At the optPBE-vdW level, trigonal chromium niobium titanium nitride (Cr$_3$NbTi$_2$N$_6$) (P3m1) shows a density of states N(E) averaged over approximately E$_F$ ± 0.4 eV of 0.482 states/eV per atom, a spin polarisation of the electronic states near the Fermi level of 19.99 % and a max. atomic spin moment m$_s$ of 2.521 Bohr magnetons.

At the r2SCAN level, tetragonal Ta$_6$CrRu intermetallic (I4/mmm) shows a density of states N(E) averaged over approximately E$_F$ ± 0.4 eV of 0.701 states/eV per atom.

At the r2SCAN+rVV10 level, monoclinic WNi$_4$ intermetallic (C2/m) shows a density of states N(E) averaged over approximately E$_F$ ± 0.4 eV of 1.118 states/eV per atom, a spin polarisation of the electronic states near the Fermi level of -53.10 % and a max. atomic spin moment m$_s$ of 0.816 Bohr magnetons.

At the HSE06 level, an Ag-for-Mg substitution in rhombohedral BaCa$_2$Mg$_2$Sn$_2$ intermetallic (R-3m) (1 in 8) shows a density of states N(E) averaged over approximately E$_F$ ± 0.4 eV of 0.175 states/eV per atom.

At the HSE06 level, rhombohedral MgPd$_6$Ga$_8$ intermetallic (R-3) shows a density of states N(E) averaged over approximately E$_F$ ± 0.4 eV of 0.231 states/eV per atom.

At the HISS level, a Ti-for-W substitution in tetragonal TaW$_2$ intermetallic (I4/mmm) (1 in 18) shows a density of states N(E) averaged over approximately E$_F$ ± 0.4 eV of 0.504 states/eV per atom.

At the PBEsol level, an Au-for-Zn substitution (3-fold site) in hexagonal praseodymium zinc phosphide (PrZn$_3$P$_3$) (P6$_3$/mmc) (1 in 18) shows a density of states N(E) averaged over approximately E$_F$ ± 0.4 eV of 0.873 states/eV per atom, a spin polarisation of the electronic states near the Fermi level of 91.36 %, a total spin magnetic moment of the cell of 11.73 Bohr magnetons and a max. atomic spin moment m$_s$ of 1.924 Bohr magnetons.

At the r2SCAN+rVV10 level, a neutral In vacancy defect (next to 12 Cu) in tetragonal NiCu$_5$In$_2$ intermetallic (P4/mmm) (32-atom cell) shows a density of states N(E) averaged over approximately E$_F$ ± 0.4 eV of 0.381 states/eV per atom.

According to HSE06, a neutral Te self-interstitial in rhombohedral La$_8$P$_3$NTe$_4$ (R-3m) (32-atom cell) has a density of states N(E) averaged over approximately E$_F$ ± 0.4 eV of 0.258 states/eV per atom.

According to OFR2, orthorhombic tantalum vanadium silicide (Ta$_3$V$_2$Si) (Cmmm) has a density of states N(E) averaged over approximately E$_F$ ± 0.4 eV of 0.972 states/eV per atom.

At the PBEsol level, a neutral Cu antisite on the Ti site in rhombohedral copper titanium chromium sulfide (Cu$_2$Ti$_3$CrS$_8$) (R-3m) (28-atom cell) (remark: not the ground state) shows a density of states N(E) averaged over approximately E$_F$ ± 0.4 eV of 0.394 states/eV per atom and a max. atomic spin moment m$_s$ of 2.447 Bohr magnetons.

According to r2SCAN, a neutral Ru vacancy defect in tetragonal vanadium ruthenium germanide (VRu$_4$Ge$_3$) (I4/mmm) (32-atom cell) has a density of states N(E) averaged over approximately E$_F$ ± 0.4 eV of 0.368 states/eV per atom, a spin polarisation of the electronic states near the Fermi level of 24.43 %, a total spin magnetic moment of the cell of 1.409 Bohr magnetons and a max. atomic spin moment m$_s$ of 0.779 Bohr magnetons.

According to PBEsol, a neutral Si vacancy defect (next to 4 Si) in rhombohedral ordered Sn$_{0.5}$Ge$_{0.125}$Si$_{0.375}$ (R3m) (32-atom cell) (remark: doubtful: the average over energy may be far from the value at the Fermi level itself, and can even change the other way) has a density of states N(E) averaged over approximately E$_F$ ± 0.4 eV of 0.247 states/eV per atom.

According to r2SCAN+D3(BJ)-ATM, a neutral Pt antisite on the Hf site in tetragonal hafnium platinum silicide (Hf$_2$PtSi$_2$) (P4/mbm) (40-atom cell) has a density of states N(E) averaged over approximately E$_F$ ± 0.4 eV of 0.337 states/eV per atom.

According to PBEsol, tetragonal silver copper titanium sulfide (Ag$_2$CuTiS$_4$) (I-42m) has a density of states N(E) averaged over approximately E$_F$ ± 0.4 eV of 0.536 states/eV per atom.

At the r2SCAN+D3(BJ) level, cubic zirconium titanium nitride (ZrTi$_3$N) (Pm-3m) shows a density of states N(E) averaged over approximately E$_F$ ± 0.4 eV of 0.923 states/eV per atom.